Calculated properties

With transition-state theory on rev-vdW-DF2//r2SCAN+rVV10, we obtain for the reaction [C6H5N]H* + Hf(NMe2)4 → [C6H5N]Hf(NMe2)3* + HNMe2 (Hf(NMe2)4 = tetrakis(dimethylamido)hafnium) at a full inhibitor layer of aniline (bound by aniline → C6H6N* + H*; 1.7 per nm²) on bare amorphous HfO2 (1.19 nm² cell, gas at 10 Pa) (remark: not checked against measurements; one patch of a glass that a learned potential made; with estimated vibrations) a log10 of the net rate per site in s⁻¹, ignoring competing reactions (150 °C) of -13.4, a log10 of the net rate per site in s⁻¹, ignoring competing reactions (250 °C) of -12.0 and a log10 of the net rate per site in s⁻¹, ignoring competing reactions (350 °C) of -11.0.
With r2SCAN+rVV10, we obtain for the reaction Co(C5H5)* + H2 → CoH* + CpH on amorphous Si3N4 with 4.3 NH2 and 4.3 NH per nm², carrying the product of N-H* + CoCp2 → N-Co(C5H5)* + CpH (1.16 nm² cell) (remark: not checked against measurements; its edge-sharing tetrahedra may be unusually reactive; one patch of a glass that a learned potential made; the precursor's own reaction is doubtful; the reference surface relaxed to a lower form; the slab has a lower form) a transition-state energy (relative to the separated reactants) of 0.32 eV, a reaction energy (from the separated reactants to the adsorbed products) of 0.27 eV, a reaction energy (from the separated reactants to the separated products) of 1.42 eV, a reaction energy (from the separated reactants to the separated products, with the surface annealed) of 1.27 eV and a desorption energy of the gaseous product of 1.16 eV.
With transition-state theory on optB88-vdW//r2SCAN+rVV10, we obtain for (cyclopentadienyl)tris(dimethylamido)hafnium adsorbed on a full inhibitor layer of 1-octanethiol (bound by OctSH → C8H17S* + ½ H2; 6.1 per nm²) on pristine W(110) (1.48 nm² cell, gas at 10 Pa) (remark: not checked against measurements; with estimated vibrations) a log10 of the equilibrium fractional coverage by the intact molecule, ignoring reactions (250 °C) of -9.4.
With rev-vdW-DF2//r2SCAN+rVV10, we obtain for the reaction O-H* + Ru(tmm)(CO)3 → O-Ru(CO)3(tmm·H)* (Ru(tmm)(CO)3 = tricarbonyl(trimethylenemethane)ruthenium) at a full inhibitor layer of ethanol (bound by EtOH + OH* → C2H5O* + H2O; 3.4 per nm²), less one molecule per cell, on amorphous MoO3 with 4.1 OH per nm² (a model of molybdenum's native oxide) (1.46 nm² cell) (remark: not checked against measurements; one patch of a glass that a learned potential made) a reaction energy (from the separated reactants to the adsorbed products) of -0.99 eV.
With transition-state theory on rev-vdW-DF2//r2SCAN+rVV10, we obtain for the reaction Ru(C6H6)(chd·H)* + H2 → RuH(C6H6)* + chd·H2 on amorphous WO3 with 4.1 OH per nm² (a model of tungsten's native oxide), carrying the product of O-H* + Ru(C6H6)(chd) → O-Ru(C6H6)(chd·H)* (1.46 nm² cell, gas at 10 Pa) (remark: not checked against measurements; a lower path may exist; one patch of a glass that a learned potential made; with estimated vibrations) a log10 of the rate constant of the reaction from the adsorbed state in s⁻¹ (250 °C) of 6.3.
With optB88-vdW//r2SCAN+rVV10, we obtain for the reaction Ru(acac)3 → Ru(acac)2* + acac* (Ru(acac)3 = tris(acetylacetonato)ruthenium) at a full inhibitor layer of acetic acid (bound by AcOH → C2H3O2* + ½ H2; 7.6 per nm²) on pristine Ru(0001) (1.57 nm² cell) (remark: not checked against measurements; a surface atom is drawn up, over an unknown barrier; from a constrained structure, not a true saddle) a transition-state energy (relative to the separated reactants) of 4.60 eV, an activation barrier (from the adsorbed state) of 5.48 eV and a shift of the transition-state energy by the inhibitor (inhibited less uninhibited surface, each at its best site) of 7.51 eV.
Calculations on the reaction Ru(cymene)(chd) → Ru(chd)* + cymene* (Ru(cymene)(chd) = (1,3-cyclohexadiene)(p-cymene)ruthenium) at a full inhibitor layer of bis(dimethylamino)dimethylsilane (bound by SiMe2(NMe2)2 → SiC4H12N* + C2H6N*; 1.1 per nm²), less one molecule per cell, on pristine TiN(100) (1.78 nm² cell) with r2SCAN+rVV10 (remark: not checked against measurements; from a constrained structure, not a true saddle) yield a transition-state energy (relative to the separated reactants) of 0.97 eV and an activation barrier (from the adsorbed state) of 2.33 eV.
Calculations on the reaction Si(OH)(OtBu)3 → Si(OH)(OtBu)2* + OtBu* (Si(OH)(OtBu)3 = tris(tert-butoxy)(hydroxy)silane) at a full inhibitor layer of butanethiol (bound by BuSH → C4H9S* + ½ H2; 5.9 per nm²) on bare Mo(110) (1.54 nm² cell) with optB88-vdW//r2SCAN+rVV10 (remark: not checked against measurements; a structure isn't fully relaxed; a surface atom is drawn up, over an unknown barrier; from a constrained structure, not a true saddle) yield a transition-state energy (relative to the separated reactants) of 9.42 eV, an activation barrier (from the adsorbed state) of 10.31 eV and a shift of the transition-state energy by the inhibitor (inhibited less uninhibited surface, each at its best site) of 10.93 eV.
Calculations on the reaction [C2H3O2]* + Mo(PhEt)2 → [C2H3O2]Mo(PhEt)* + PhEt (Mo(PhEt)2 = bis(ethylbenzene)molybdenum) at a full inhibitor layer of acetic acid (bound by AcOH + OH* → C2H3O2* + H2O; 3.4 per nm²), less one molecule per cell, on amorphous SiO₂ with 4.1 OH/nm² (1.45 nm² cell, gas at 10 Pa) with transition-state theory on HSE06-D3(BJ)//r2SCAN+rVV10 (remark: not checked against measurements; from a constrained structure, not a true saddle; one patch of a glass that a learned potential made; the constraint may raise the top; the products lie above the transition state; the slab has a lower form; with estimated vibrations) yield a log10 of the reaction probability per collision (250 °C) of -17.9.
With transition-state theory on rev-vdW-DF2//r2SCAN+rVV10, we obtain for the reaction C4H10O3P* + H2O → BuPO3H2 + OH* at a full inhibitor layer of butylphosphonic acid (bound by BuPO3H2 → PC4H10O3* + ½ H2; 5.2 per nm²) on bare cubic TaN(100), distorted (1.54 nm² cell, gas at 10 Pa) (remark: r2SCAN+rVV10 missed its lab check on layers' densities and losses; a structure isn't fully relaxed; its electronic state is in doubt; other bonds change too; the ideal slab's distortion is peculiar to this cell; the reference surface relaxed to a lower form) a log10 of the net rate per site in s⁻¹, ignoring competing reactions (150 °C) of -19.2, a log10 of the net rate per site in s⁻¹, ignoring competing reactions (250 °C) of -13.7, a log10 of the net rate per site in s⁻¹, ignoring competing reactions (350 °C) of -9.9 and a log10 of the net rate per site in s⁻¹, ignoring competing reactions (450 °C) of -7.2.
Calculations on the reaction O-[C3H9Si]* + Hf(NMe2)4 → O-Hf(NMe2)3* + [C3H9Si]NMe2 (Hf(NMe2)4 = tetrakis(dimethylamido)hafnium) at a full inhibitor layer of (dimethylamino)trimethylsilane (bound by SiMe3(NMe2) + H* → SiC3H9* + C2H7N; 3.3 per nm²) on Si₀.₅Ge₀.₅(100) whose mixed Si-Ge dimers bear OH on Si and H on Ge, on alternating sides of the row (1.22 nm² cell, gas at 10 Pa) with transition-state theory on r2SCAN+rVV10 (remark: not checked against measurements; from a constrained structure, not a true saddle; one random arrangement of the alloy; with estimated vibrations) yield a Arrhenius activation energy of the reaction from the adsorbed state (250 °C) of 3.24 eV, a log10 of the prefactor of the reaction from the adsorbed state in s⁻¹ (250 °C) of 8.8, a log10 of the rate constant of the reaction from the adsorbed state in s⁻¹ (250 °C) of -22.4 and a log10 of the reaction probability per collision (250 °C) of -36.7.
Calculations on the reaction Ge-H* + Si2H6 → Ge-SiH3* + SiH4 on Ge(100)-(2×1), with one H on each dimer atom (1.28 nm² cell) with ωB97M-V//r2SCAN+rVV10 (remark: r2SCAN+rVV10 missed its lab check on barriers; other bonds change too) yield an activation barrier (from the adsorbed state) of 2.55 eV and a transition-state energy (relative to the separated reactants) of 2.04 eV.
Calculations on the reaction Ru(PhEt)(Et-chd) → Ru(PhEt)* + Et-chd (with further changes of bonds; Ru(PhEt)(Et-chd) = (1-ethyl-1,4-cyclohexadiene)(ethylbenzene)ruthenium) on 4H-SiC(0001), with one OH on each top Si atom (0.98 nm² cell, gas at 10 Pa) with transition-state theory on optB88-vdW//r2SCAN+rVV10 (remark: r2SCAN+rVV10 missed its lab check on sticking probabilities; a lower path may exist; crowded by its periodic images; from a constrained structure, not a true saddle; on the hexagonally stacked one of this polytype's two terraces; with estimated vibrations) yield a Arrhenius activation energy of the reaction from the adsorbed state (250 °C) of 2.55 eV and a log10 of the rate constant of the reaction from the adsorbed state in s⁻¹ (250 °C) of -11.8.
With r2SCAN+rVV10, we obtain for the reaction Ru(dmbd)(CO)3 → C9H9O3Ru* + H* (by C-H scission; Ru(dmbd)(CO)3 = tricarbonyl(2,3-dimethylbutadiene)ruthenium) on pristine NiAl(110) (0.92 nm² cell) (remark: not checked against measurements; other bonds change too) a reaction energy (from the separated reactants to the adsorbed products) of -1.34 eV.
With r2SCAN+rVV10, we obtain for the reaction F* + HfCl4 → Cl* + HfFCl3 at a full inhibitor layer of aniline (bound by aniline → aniline*; 0.9 per nm²) on amorphous Al2O3 with 7.2 F per nm² (1.11 nm² cell) (remark: one patch of a glass that a learned potential made; the slab has a lower form) a Bader charge of the reacting Al atom at the transition state of 2.59 e, a Bader charge of the reacting F atom at the transition state of -0.86 e, a Bader charge of the reacting Hf atom at the transition state of 2.55 e and a Bader charge of the reacting Cl atom at the transition state of -0.71 e.
Calculations on (1-ethyl-1,4-cyclohexadiene)(ethylbenzene)ruthenium adsorbed on a full inhibitor layer of acetic acid (bound by AcOH → C2H3O2* + ½ H2; 6.7 per nm²) on bare Cu(111) (1.48 nm² cell) with r2SCAN+rVV10 yield a shortest distance from the molecule's H to an inhibitor's H of 2.30 Å, a height of the precursor's Ru above the undisturbed layer's top heavy atom of 4.2 Å and a net Bader charge of the adsorbed molecule of 0.00 e.